We ran r²SCAN+rVV10 on orthorhombic TlCuZrTe2Se in Cmcm, No. 63 and found that its band centre from the valence band top (filled shells, Se 4p) is -3.71 eV.

We ran r²SCAN+rVV10 on orthorhombic Cs2MgSn3Se8 in P212121, No. 19 and found that its band centre from the valence band top (filled shells, Se 4p) is -1.54 eV.

When hexagonal Cs3UCl8 in P63mc, No. 186 is calculated with r²SCAN+U, the band centre from the valence band top (filled shells, Cl 3p) is -1.46 eV.

When Li3YSc2Te6 in C2/m is calculated with r²SCAN+rVV10, the band centre from the valence band top (filled shells, Te 5p) is -2.26 eV.

When rhombohedral CsTl2SbBr6 in R3, No. 146 is calculated with r²SCAN+rVV10, the band centre from the valence band top (filled shells, Sb 5s) is -7.48 eV, the electrons per atom (filled shells, Sb 5p) is 2.1, the electrons per atom (filled shells, Br 4p) is 5.4 and the band centre from the valence band top (filled shells, Br 4p) is -1.78 eV.

When tetragonal Cs3SnBr7 in P4/mbm, No. 127 is calculated with r²SCAN+rVV10, the band centre from the valence band top (filled shells, Br 4p) is -1.45 eV.

We ran r²SCAN+rVV10 on triclinic C16H18RuS2 in P-1, No. 2 and found that its band centre from the valence band top (filled shells, S 3p) is -3.31 eV.

When CrSnS3 in R-3 is calculated with r²SCAN+rVV10, the band centre from the valence band top (filled shells, S 3p) is -3.25 eV.

We ran r²SCAN+rVV10 on CsTl(SeH)2 in I4/m and found that its band centre from the valence band top (filled shells, H 1s) is -4.20 eV, its electrons per atom (filled shells, Se 4p) is 4.7 and its band centre from the valence band top (filled shells, Se 4p) is -1.53 eV.

We ran r²SCAN+rVV10 on orthorhombic potassium tetrachloroplumbate(II) in Pbam, No. 55 and found that its band centre from the valence band top (filled shells, Cl 3p) is -1.77 eV.

When triclinic Rb2AgPS4 in P-1, No. 2 is calculated with r²SCAN+rVV10, the band centre from the valence band top (filled shells, S 3p) is -2.30 eV.

We ran r²SCAN+U+rVV10 on triclinic CsPb2CrBr8 in P-1, No. 2 and found that its band centre from the valence band top (filled shells, Cr 3d) is -2.22 eV, its electrons per atom (filled shells, Br 4p) is 5.4 and its band centre from the valence band top (filled shells, Br 4p) is -1.66 eV.